Simulation summary

Task: estimate the r²SCAN result for hydrogen at an interstitial site in kagome Fe3Sn2.
Answer: binding energy of one added H atom -0.09 eV, volume that one added H atom takes up 1.7 Å³, change of the cell's net moment with one H atom added -0.23 μB and net moment lost on adding one H atom 0.23 μB

Q: What does r²SCAN+rVV10 give for interstitial H in ScCr5Te9 (space group P-3)?
A: The binding energy of one added H atom is -0.88 eV, the volume that one added H atom takes up is 6.5 Å³ and the change of the cell's net moment with one H atom added is 0.85 μB.